According to DFT (PBE), the (11-20) surface plane of MnSb in P6_3/mmc, hexagonal (4.0 Å film) has a WF of 4.44 eV. According to CHGNet 0.3.0 (machine-learned potential), the (101) surface plane of Co2BaAs2 in I4/mmm, tetragonal (11.1 Å film) has a surface energy γ of 0.59 J m⁻². At the DFT-LDA level, Sn4La in Cmcm, orthorhombic shows a D(E) averaged from about 0.4 eV below to about 0.4 eV above EF of 0.539 states/eV per atom. According to DFT (PBEsol), the point defect N_O in WO3 in Pm-3m, cubic (1 in 24) has a net μ_spin per cell of 1 Bohr magnetons and a largest single-site spin moment (m_max) of 0.420 Bohr magnetons. At the PET-OMat-S+D3(BJ) (machine-learned potential) level, the point defect Hg_Al (site 3 of 6) in Al6GaP7 in Cm, monoclinic (1 in 18) shows a substitution energy E_sub of 2.11 eV. According to DFT (r2SCAN), the (110) surface plane of CaB6 in Pm-3m, cubic (14.7 Å film) has an average nearest-neighbor distance of 1.857 Å, a slab thickness d between the centres of the outermost atoms of 13.42 Å and a shortest interatomic distance d_min of 1.636 Å. According to DFT-LDA, the point defect S_I in scheelite-type KO4I (1 in 4) has a net μ_spin per cell of 1 Bohr magnetons and a largest single-site spin moment (m_max) of 0.210 Bohr magnetons. According to MACE-MPA-0 (machine-learned potential), the neutral point defect V_Ge (site 1 of 3) in ordered Ge0.375Si0.625 in P3m1, trigonal (32-atom cell, Si-rich) has a defect formation enthalpy ΔHf of 2.17 eV. According to DFT (PBEsol), Pd2NiSb4 in Cm, monoclinic has a formation energy per atom of -0.30 eV/atom. At the RPBE level, an isolated sheet of GeBiSbTe4 in Pm, monoclinic (1 layer) (remark: doubtful: it includes the strain energy of another functional's geometry) shows a formation energy per atom of -0.14 eV/atom. At the HSE06@PBE level, an isolated sheet of ordered GaSe0.5S0.5 in R3m, rhombohedral (3 layers) shows a computed smallest direct gap of 2.193 eV. According to DFT (PBEsol), ordered Sn0.5Si0.5O2 in P-42_1m, tetragonal has an average volume per atom of 9.9 Å3/atom. According to DFT (PBE), a neutral In-on-Al antisite in InGaAl2N4 in P-42m (32-atom cell) has an average outward displacement of the defect's nearest neighbors of 0.218 Å and a maximum displacement of a host atom from its unrelaxed position of 0.218 Å. At the vdW-DF-cx level, the neutral point defect Si_i in GeSiCSn in Pm, monoclinic (24-atom cell, from the pure elements) (remark: doubtful: it includes the strain energy of another functional's geometry) shows a defect formation enthalpy ΔHf of 4.05 eV. At the DFT (PBEsol) level, the neutral point defect V_Zn (next to 3 S and 1 Se) in Zn2Cd2Se2TeS in P3m1, trigonal (32-atom cell) (remark: doubtful: the moment doesn't fit the electron count, so bands are partly filled on this k-mesh) shows a net μ_spin per cell of 0.547 Bohr magnetons and a largest single-site spin moment (m_max) of 0.058 Bohr magnetons. At the PW91 level, a (010) film of MgZnO2 (about 11 Å thick ({10-10} on the underlying hexagonal axes), with Sn for the outermost Mg) shows an ionization potential of 5.39 eV. According to optB88-vdW, the neutral point defect V_Ge (site 2 of 2) in Si3CGe2 in P3m1, trigonal (24-atom cell, from the pure elements) (remark: doubtful: it includes the strain energy of another functional's geometry) has a defect formation enthalpy ΔHf of 1.09 eV. According to DFT (PBE), the point defect Al_Zn (site 1 of 2) in Zn2CdMgS4 in R3m, rhombohedral (1 in 8) (remark: doubtful: it includes the strain energy of another functional's geometry) has a substitution energy E_sub of 0.58 eV. According to r2SCAN0+D4, Al2GaIn2P5 in R3m, rhombohedral has a computed electronic band gap of 2.71 eV. At the DFT-LDA level, an isolated sheet of CdTeMoO6 in P-42_1m, tetragonal (1 layer) shows an ionization potential of 8.18 eV. At the DFT (PBE) level, the (11-20) surface plane of PbSnGe2 in P3m1, trigonal (8.9 Å film) shows an electron affinity χ of 4.25 eV. At the PBE+D3(BJ) level, ordered GaSe0.75S0.25 in P3m1, trigonal (under +2% of biaxial strain in the (0001) plane) shows a length of lattice vector a of 3.813 Å and a cell parameter along the c axis of 15.53 Å. At the MS2 level, the (010) surface plane of WTaGeSi3 in Amm2, orthorhombic (6.9 Å film) shows a D(E) averaged from about 0.2 eV below to about 0.2 eV above EF of 0.667 states/eV per atom. At the PW91 level, the (110) surface of Heusler TiCo2Mn in Fm-3m (6.2 Å film) shows a magnetic moment of 1.08 μ_B/atom.